First-principles data

NaV2HTe2 in P4/mmm, #123 | r²SCAN+rVV10 | density ρ: 5.05 g/cc | cohesive energy: 3.69 eV per atom | DOS at the Fermi level: 0.056 per eV per atom
ordered NbCo2In0.5Ga0.5 in R-3m, #166 | DFT (r2SCAN) | formation energy from the elements: -0.23 eV per atom
Si2O3(OH)2 in P21, #4 | r²SCAN+rVV10 | formation energy from the elements: -2.35 eV per atom; vs experiment: Si2O3(OH)2 (phase not stated): formation enthalpy -499.2 kcal/mol (298 K)
Cs7V2F11 in I4/mmm, #139 | r²SCAN+U | theoretical direct gap Eg^dir: 2.48 eV